Computed values

Zr9Pd11 (No. 87), at a pressure of 4 GPa by GGA-PBEsol → cell volume per atom 17.5 Å³ per atom
Ca2Sc2O5 (P4/mmm) by r²SCAN+rVV10 → cell volume per atom 13.5 Å³ per atom